Task: estimate the r2SCAN+rVV10 result for P-3m1 TiTe2(0001) on R3m GeTe(11-20).
Answer: shortest distance across 3.28 Å and interface dipole 0.292 eV

Task: estimate the r2SCAN meta-GGA result for Ti3SiC2 on InAs(001).
Answer: interface energy -0.768 J/m²

Q: What does r2SCAN+rVV10 give for Fm-3m Pt(100) on Pm-3m SrTiO3(100)?
A: The shortest distance across is 2.14 Å.

Q: What does r2SCAN+rVV10 give for rhombohedral Ca₂PI (space group No. 166)?
A: The net moment is 0.00 μB/atom.

Task: estimate the r2SCAN+rVV10 result for orthorhombic calcium lanthanum iodide CaLaI₅ (space group No. 63).
Answer: bulk modulus 16 GPa

Q: What does r2SCAN+rVV10 with HSE06 band edges give for InP (110) on top of cubic C (110)?
A: The valence offset (film less substrate) is -0.229 eV and the conduction offset (film less substrate) is -4.15 eV.

Q: What does r2SCAN+rVV10 give for Fm-3m CaO(100) on P43212 Y2Ge2O7(001)?
A: The shortest distance across is 2.21 Å.

Q: What does r2SCAN+rVV10 with HSE06 band edges give for SrMg (111)/PbI₂ (0001) [4H polytype] (remark: this method failed a lab check: a barrier's change between two metals on one substrate)?
A: The electron barrier is 0.579 eV and the hole barrier is 1.62 eV.